DFT results

rev-vdW-DF2 gives the nickel titanium chloride NiTiCl6 (space group R3) (+3% biaxial strain in the (0001) plane) a V/N of 23 Å³/atom.

r²SCAN gives MoPAs (space group Cm) (+0.8% uniaxial strain along [100]) a V/N of 16 Å³/atom.

LDA gives Li4NCl (space group R-3m) an average high-frequency dielectric constant of 4.079.

r²SCAN gives Pb4GeSn3 (space group P2) (+2% uniaxial strain along [001], other dimensions held) a DOS within ~0.2 eV of EF of 0.162 states/eV per atom, an energy relative to the unstrained structure of 2.092 meV/atom and an applied uniaxial stress (σ > 0 for tension) of 1.023 GPa.